compound  symmetry  theory  energy relative to the P-1 ordering [meV per atom]
K4AuI2Cl  P2/m  r2SCAN  -7.511